Simulation summary

[HSE06] HfZrO4 (space group Pc), C(O)-Ga(Hf) complex, polar orthorhombic phase, Hf and Zr in alternate (001) planes, charge 0, spin 1/2, on the O site with 2 Hf and 1 Zr at a mean 2.11 Å, about C1 symmetry, nucleus: C with 1 O at 1.44 Å, 1 Ga at 1.90 Å and 1 Zr at 2.31 Å, part of the defect and with the most spin (remark: this charge is never the stable one): smallest-magnitude principal value of the ¹³C hyperfine tensor = 19.7 MHz, principal ¹³C hyperfine coupling constant of intermediate magnitude = 25.8 MHz, ¹³C hyperfine tensor eigenvalue with the largest absolute value = 232 MHz, core-polarization contribution to the ¹³C isotropic hyperfine coupling constant = -81.1 MHz
[HSE06] 3C-SiC (space group F-43m), Fe on Si's site, 3C polytype, charge -1, spin 5/2, about Td symmetry, nucleus: C with 3 Si at 1.85 Å and 1 Fe at 2.00 Å, 2.0 Å from the atom with the most spin, mean of 4 alike: smallest-magnitude principal value of the ¹³C hyperfine tensor = 0.59 MHz, principal ¹³C hyperfine coupling constant of intermediate magnitude = 0.59 MHz, ¹³C hyperfine tensor eigenvalue with the largest absolute value = 8.95 MHz, core-polarization contribution to the ¹³C isotropic hyperfine coupling constant = -2.67 MHz
[HSE06] cubic diamond (C), Al(C)-B(C) complex, charge -1, spin 1/2, about C3v symmetry, nucleus: C with 1 B at 1.54 Å and 3 C at 1.54 Å, 1.54 Å from the atom with the most spin, mean of 3 alike: smallest-magnitude principal value of the ¹³C hyperfine tensor = -5.29 MHz, principal ¹³C hyperfine coupling constant of intermediate magnitude = -12.8 MHz, ¹³C hyperfine tensor eigenvalue with the largest absolute value = -14.1 MHz, core-polarization contribution to the ¹³C isotropic hyperfine coupling constant = -0.62 MHz
[HSE06] β-Ga2O3, C(O)-Mg(Ga) complex, charge +2, spin 1/2, on the O site with 3 Ga at a mean 1.91 Å and the Ga site with 6 O at a mean 2.00 Å, about C1 symmetry, nucleus: C with 2 O at 1.37 to 1.40 Å and 1 Ga at 2.01 Å, part of the defect and with the most spin: smallest-magnitude principal value of the ¹³C hyperfine tensor = 59.6 MHz, principal ¹³C hyperfine coupling constant of intermediate magnitude = 59.9 MHz, ¹³C hyperfine tensor eigenvalue with the largest absolute value = 269 MHz, core-polarization contribution to the ¹³C isotropic hyperfine coupling constant = -80.2 MHz